{"formula": "H in a dilute Mo–Ti alloy (3000 ppm Ti) subjected to −0.8 GPa at 60 °C", "xc": "DFT (PBE)", "remark": "positive pressure is hydrostatic tension", "E_b of the trap [eV]": 0.207}